First-principles data

Q: What does ωB97M-V/SMD//B3LYP-D4 with no outer waters give for the uncharged aqueous species [Ca(NO3)(OH)(H2O)5] (distorted pentagonal bipyramidal, singlet, ligand bound by 1 O; ligand, in any protonation state: nitrate)?
A: The Wiberg bond order of the Ca–O bond to the ligand is 0.06, the WBI(Ca–OH) is 0.08, the minimum Ca–water Wiberg bond order is 0.04 and the max Wiberg BO for Ca–aqua bonds is 0.06.